First-principles data

* Au3La2O6Y (C2/m): SevenNet-l3i5 (machine-learned potential) (remark: without LO-TO splitting) highest Γ-point phonon frequency 607 1/cm